Simulation summary

Within RPBE//rev-vdW-DF2, MoO₂Cl₂(ads) on CH₃-precovered Mo(110) with a CH₃ areal density of 3.6 × 10^14 cm⁻² (1.12 nm² cell) (remark: the same calculation in rev-vdW-DF2 missed its lab check on clean surfaces; it may split as it lands) is found to have an adsorption energy relative to that on the clean surface (positive = destabilized) of 0.43 eV. Ru(PF3) adsorbed on Ru(0001) precovered with 5.9 P per nm² (1.02 nm² cell) was studied in rev-vdW-DF2 (remark: this method missed its lab check on clean surfaces; the surface itself rearranges; a bond is so stretched that an adsorbate may be little more than its pieces; a ligand is bound by another atom than usual), where its adsorption energy relative to that on the clean surface (positive = destabilized) equals -0.83 eV.